First-principles data

Pt2ZrY (space group #11) by r2SCAN meta-GGA => single-crystal elastic constant C11 182 GPa, single-crystal elastic constant C12 139 GPa, single-crystal elastic constant C13 117 GPa, single-crystal elastic constant C22 189 GPa, single-crystal elastic constant C23 102 GPa, single-crystal elastic constant C33 157 GPa